Computed values

Crystal & Space group & Theory & Calculated VBM–CBM gap [eV] \\
\hline
Sn3In3SrBa2H3 & R3 & PBE0+SOC & 1.26 \\